Calculated properties

Calculations on Li₂RhSi (F4̄3m) with r2SCAN meta-GGA yield a phonon-limited resistivity at 300 K of 10.9 μΩ cm.
With r2SCAN meta-GGA, we obtain for Zr₂CdC (P6₃/mmc) a phonon-limited resistivity at 300 K of 28.1 μΩ cm.